TASK on r2SCAN geometries gives InAlP2 (P-4m2) with Sn on 6.25% of the In sites (6.8×10²⁰ cm⁻³) (ordered alloy, periodic array of neutral dopants, at the undoped r2SCAN lattice, no spin-orbit coupling) (remark: not checked against measurements; its carriers are neither clearly free nor bound) an E_c(0.21 of Γ→Z) − E_CBM in the undoped host of 0.108 eV, a doped-minus-undoped energy of the conduction valley at 0.21 of the way from Γ to Z relative to the conduction band edge of 0.006 eV and an energy of the R conduction valley above the CBM, undoped host of 0.103 eV.